According to r2SCAN+rVV10, tetragonal Li₃CuO₃ (#136) has a density ρ of 3.33 g cm⁻³, an energy above the convex hull of competing phases of -33 meV/atom and a cohesive energy of 4.15 eV atom⁻¹. As measured, it has a density of 3.17 g/cm³ (Li3AuO3 type, powder).
At the r2SCAN+rVV10 level, Al2SbAs (P-4m2) shows a density ρ of 4.03 g cm⁻³, an energy above the convex hull of competing phases of 37 meV/atom and a cohesive energy of 3.72 eV atom⁻¹.
At the r2SCAN+rVV10 level, FeSe2 (Pa-3) shows a density ρ of 7.48 g cm⁻³, an energy above the convex hull of competing phases of 26 meV/atom and a cohesive energy of 3.76 eV atom⁻¹. In the lab, FeSe2 (Pa-3) shows a density of 7.34 g/cm³ (dzharkenite, pyrite type, from X-ray cell).
At the r2SCAN+rVV10 level, orthorhombic ordered Mg₀.₇₅Zn₀.₂₅Se (#31) shows a density ρ of 3.75 g cm⁻³, an energy above the convex hull of competing phases of 25 meV/atom and a cohesive energy of 3.53 eV atom⁻¹.
According to r2SCAN+rVV10, orthorhombic Cd₃Be₁₂PoTe₁₄ (#44) has a density ρ of 5.48 g cm⁻³ and a cohesive energy of 3.36 eV atom⁻¹.
At the r2SCAN meta-GGA level, triclinic NiTi₉O₁₅ (#2) shows a density ρ of 4.72 g cm⁻³, an energy above the convex hull of competing phases of 85 meV/atom, a cohesive energy of 6.60 eV atom⁻¹ and a DOS(E_F) of 0.25 per eV per atom.
According to r2SCAN meta-GGA, scheelite scandium(III) phosphate has a density ρ of 4.04 g cm⁻³, an energy above the convex hull of competing phases of 107 meV/atom and a cohesive energy of 6.19 eV atom⁻¹. In experiments on ScPO4 (tetragonal, I41/amd), the density is 3.7 g/cm³.
According to r2SCAN meta-GGA, eta′-Cu₆Sn₅ has a density ρ of 8.33 g cm⁻³, an energy above the convex hull of competing phases of 19 meV/atom, a cohesive energy of 3.59 eV atom⁻¹ and a DOS(E_F) of 0.30 per eV per atom. As measured, Cu6Sn5 (NiAs type, P63/mmc) has a density of 8.28 g/cm³.
According to r2SCAN meta-GGA, monoclinic Rb₂Hf₄Zr₂C₃O₆ (#14) has a density ρ of 7.73 g cm⁻³, an energy above the convex hull of competing phases of 52 meV/atom, a cohesive energy of 6.93 eV atom⁻¹ and a DOS(E_F) of 0.16 per eV per atom.
According to r2SCAN meta-GGA, cubic Mn₅As₄ (#215) has a density ρ of 5.93 g cm⁻³, an energy above the convex hull of competing phases of 108 meV/atom, a cohesive energy of 3.40 eV atom⁻¹ and a DOS(E_F) of 0.31 per eV per atom.
According to r2SCAN+rVV10, hexagonal La₃IrSb₅ (#193) has a density ρ of 8.24 g cm⁻³, an energy above the convex hull of competing phases of 211 meV/atom, a cohesive energy of 4.75 eV atom⁻¹ and a DOS(E_F) of 0.44 per eV per atom.
At the r2SCAN+rVV10 level, rhombohedral SrIn₂Se₂ (#166) shows a density ρ of 5.43 g cm⁻³, an energy above the convex hull of competing phases of 63 meV/atom and a cohesive energy of 3.68 eV atom⁻¹.
According to r2SCAN+rVV10, orthorhombic BaWS₄ (#62) has a density ρ of 4.54 g cm⁻³, an energy above the convex hull of competing phases of 70 meV/atom and a cohesive energy of 5.06 eV atom⁻¹.
At the r2SCAN meta-GGA level, monoclinic CaYMgTaO₆ (#7) shows a density ρ of 6.07 g cm⁻³, an energy above the convex hull of competing phases of -11 meV/atom and a cohesive energy of 6.71 eV atom⁻¹.
At the r2SCAN+D4 level, rhombohedral Th₂HfTe₆ (#148) shows a density ρ of 6.92 g cm⁻³ and an energy above the convex hull of competing phases of 64 meV/atom.
At the r2SCAN meta-GGA level, Ni4Cu2Be3Si3 (I4/mmm) shows a density ρ of 6.47 g cm⁻³, an energy above the convex hull of competing phases of 40 meV/atom, a cohesive energy of 4.67 eV atom⁻¹ and a DOS(E_F) of 0.30 per eV per atom.
According to r2SCAN+rVV10, triclinic Tl₄Y₇UCl₂₈ (#1) has a density ρ of 4.11 g cm⁻³, an energy above the convex hull of competing phases of 8 meV/atom and a cohesive energy of 4.45 eV atom⁻¹.
At the r2SCAN meta-GGA level, tetragonal WMo₄Si₃ (#140) shows a density ρ of 9.48 g cm⁻³, an energy above the convex hull of competing phases of 4 meV/atom, a cohesive energy of 5.92 eV atom⁻¹ and a DOS(E_F) of 0.51 per eV per atom.
According to r2SCAN meta-GGA, orthorhombic TiMoAl₂Si₂ (#22) has a density ρ of 4.82 g cm⁻³, a cohesive energy of 4.85 eV atom⁻¹ and a DOS(E_F) of 0.404 per eV per atom.
At the r2SCAN meta-GGA level, B14O (R3m) shows a density ρ of 2.40 g cm⁻³, an energy above the convex hull of competing phases of 220 meV/atom and a cohesive energy of 6.10 eV atom⁻¹.
At the r2SCAN meta-GGA level, tetragonal Ti₄WGe₅Sb₅ (#85) shows a density ρ of 8.02 g cm⁻³, an energy above the convex hull of competing phases of 26 meV/atom, a cohesive energy of 4.26 eV atom⁻¹ and a DOS(E_F) of 0.34 per eV per atom.
At the r2SCAN+rVV10 level, cubic RuTeSe (#198) shows a density ρ of 8.60 g cm⁻³, an energy above the convex hull of competing phases of 12 meV/atom and a cohesive energy of 4.41 eV atom⁻¹.
According to r2SCAN meta-GGA, monoclinic Sb₂SiO₅ (#15) has a density ρ of 5.21 g cm⁻³, an energy above the convex hull of competing phases of 38 meV/atom and a cohesive energy of 4.97 eV atom⁻¹.
According to r2SCAN meta-GGA, monoclinic V₃₆Au₁₂C₂₅ (#8) has a density ρ of 8.97 g cm⁻³, an energy above the convex hull of competing phases of 26 meV/atom, a cohesive energy of 5.99 eV atom⁻¹ and a DOS(E_F) of 0.52 per eV per atom.
According to r2SCAN meta-GGA, ScIn3O6 (Ia-3) has a density ρ of 6.27 g cm⁻³, an energy above the convex hull of competing phases of 29 meV/atom and a cohesive energy of 5.15 eV atom⁻¹.
At the r2SCAN meta-GGA level, Zr5SiBi3 (P63/mcm) shows a density ρ of 9.26 g cm⁻³, an energy above the convex hull of competing phases of 9 meV/atom, a cohesive energy of 5.04 eV atom⁻¹ and a DOS(E_F) of 0.46 per eV per atom.
According to r2SCAN meta-GGA, orthorhombic Fe₅Co₉NiSi₅ (#31) has a density ρ of 7.62 g cm⁻³, an energy above the convex hull of competing phases of 26 meV/atom, a cohesive energy of 5.08 eV atom⁻¹ and a DOS(E_F) of 0.43 per eV per atom.
At the r2SCAN meta-GGA level, rhombohedral trihafnium tetranitride (#166) shows a density ρ of 11.70 g cm⁻³ and a cohesive energy of 7.26 eV atom⁻¹. In experiments on Hf3N4 (cubic (c-Hf3N4), I-43d), the density is 13.06 g/cm³.
According to r2SCAN meta-GGA, rhombohedral KAg₃GaTa₃O₁₂ (#166) has a density ρ of 7.05 g cm⁻³, an energy above the convex hull of competing phases of 190 meV/atom, a cohesive energy of 5.47 eV atom⁻¹ and a DOS(E_F) of 0.25 per eV per atom.
According to DFT (PBEsol), monoclinic lithium metaarsenate (#12) has a density ρ of 3.02 g cm⁻³ and an energy above the convex hull of competing phases of 118 meV/atom. As measured, LiAsO3 (C2/c) has a density of 3.66 g/cm³ (single crystal, pycnometry).
At the r2SCAN+U level, wolframite-type nickel(II) molybdate shows a density ρ of 5.70 g cm⁻³ and an energy above the convex hull of competing phases of -65 meV/atom.
According to r2SCAN meta-GGA, tetragonal CaNd₄Sb₄Te (#139) has a density ρ of 6.23 g cm⁻³, an energy above the convex hull of competing phases of 19 meV/atom and a DOS(E_F) of 0.09 per eV per atom.